| Crystal | System | Functional | Remark | Lowest-formation-energy charge state at the VBM of monoclinic HfO2 [e] | Equilibrium charge state q for E_F at the monoclinic HfO2 CBM [e] |
|---|---|---|---|---|---|
| interstitial O near the interface of monoclinic HfO2(001) on amorphous SiO2 | 5.2 Å into the amorphous SiO2 from interface 2, bonded to 1 O + 2 Si at charge +1, bonded to 2 Si at charge -2 | hybrid DFT (HSE06) | one site in one model; shallow levels aren't counted; the defect moves or rebonds away from this site | 0.00 | -2 |